DFT (PBEsol) run on diffusion of the pair of substitutional Cl and a vacancy on Ni sites along the (101) twin boundary in MnP-type NiSi (remark: not checked against measurements; the defect's lowest form includes an antisite, and might come apart) finished: defect segregation energy with respect to bulk NiSi (negative = bound) = -2.09 eV
rev-vdW-DF2 run on diffusion of the Ni vacancy along the coincidence interface of Pnma NiSi(010) with two sheets of graphene, 4:21 surface unit cell match, twist angle 12.6°, graphene strain 2.4% and 1% (remark: the same calculation in r2SCAN missed its lab check; an idealized interface; may depend on the cell's width) finished: defect segregation energy with respect to bulk NiSi (negative = bound) = -1.34 eV